[r2SCAN+U] Ag₃NiF₆ (No. 14): G-modulus = 15 GPa, modulus of elasticity = 43 GPa
[r2SCAN+rVV10] NiHfCl₆ (No. 163): G-modulus = 12 GPa, modulus of elasticity = 29 GPa
[r2SCAN meta-GGA] Rh₅Pt₂ (No. 139): G-modulus = 127 GPa, modulus of elasticity = 330 GPa
[r2SCAN meta-GGA] Hf₃GeO₈ (No. 121): G-modulus = 54 GPa, modulus of elasticity = 149 GPa
[r2SCAN+rVV10] CdZn₂Te₃ (No. 9): G-modulus = 20 GPa, modulus of elasticity = 54 GPa
[r2SCAN meta-GGA] Sr2FeN2 (P-1): G-modulus = 33 GPa, modulus of elasticity = 87 GPa
[r2SCAN+U] K₂LiCuF₆ (No. 225): G-modulus = 32 GPa, modulus of elasticity = 80 GPa
[r2SCAN meta-GGA] CaLaZn₁₀ (No. 47): G-modulus = 46 GPa, modulus of elasticity = 115 GPa
[r2SCAN meta-GGA] CsCl-type CoGa: G-modulus = 93 GPa, modulus of elasticity = 238 GPa
[r2SCAN meta-GGA] terbium(III) telluride (No. 70): G-modulus = 22 GPa, modulus of elasticity = 55 GPa
[r2SCAN meta-GGA] Y₂Mo₃Ge₄ (No. 14): G-modulus = 90 GPa, modulus of elasticity = 226 GPa
[r2SCAN+D4] GaAl₂Te₃ (No. 12): G-modulus = 13 GPa, modulus of elasticity = 31 GPa